Computed values

| Compound | Case | Theory | Remark | Mean energy of the lowest majority-spin Ce f level in the conduction band (above the valence band edge) [eV] | Bottom of the lowest majority-spin Ce f level in the conduction band (above the valence band edge) [eV] | Top of the lowest majority-spin Ce f level in the conduction band (above the valence band edge) [eV] | Filling of the lowest majority-spin Ce f level in the conduction band [%] | Share on Ce of the lowest majority-spin Ce f level in the conduction band [%] |
|---|---|---|---|---|---|---|---|---|
| R3m InGaZnO$_{4}$ with 11.1% of the In atoms replaced by Ce (1.4×10²¹ cm⁻³) | Ga and Zn ordered into separate layers, periodic impurities in the neutral charge state, lattice vectors from r2SCAN before doping, SOC off | LAK on r²SCAN geometries | not checked against measurements; dopant states pin the Fermi level, so the carrier count is an estimate | 2.80 | 2.78 | 2.80 | 82 | 97 |